Crystal, Symmetry, Case, Functional, Remark, Result
TiTe3, P21/m, -, HSEsol, -, density of states within about 0.4 eV of the Fermi level 0.257 states/eV per atom
SrB2NbO6, R-3, "neutral V_B center, 30-atom cell, from the pure elements", HSE, doubtful: it includes the strain energy of another functional's geometry, formation energy -1.59 eV
In2Ga4AsSb5, P3m1, "Bi substituting for Sb (site 3 of 5), 1 in 15", BEEF-vdW, doubtful: it includes the strain energy of another functional's geometry, substitution energy 0.45 eV
Cu2HgBr3I, Cm, "neutral V_Br center (site 2 of 2), 35-atom cell", r²SCAN, -, calculated widest gap near the Fermi level 0.708 eV; calculated gap between filled and empty levels 0.000 eV